Computed values

Calculations on a sheet of GeBiSbTe4 (space group R3m) (1L nanosheet) with rev-vdW-DF2 yield an electron affinity χ of 4.36 eV.